Computed values

Task: estimate the HSE result for potassium aluminum tetrafluoride [P4/mbm].
Answer: calculated min. direct gap 9.69 eV

Q: What does r²SCAN give for ordered Mg0.5Zn0.5TiO3 [R3]?
A: The density ρ is 4.55 g/cm^3, the formation energy ΔEcp relative to the most competing phases is 4 meV per atom and the E_coh is 5.91 eV/atom.